At the HSE06 level, a Cl_i center in zinc-blende indium antimonide (F-43m) shows a nearest-neighbour Cl–In distance, charge state +1 of 2.51 angstrom.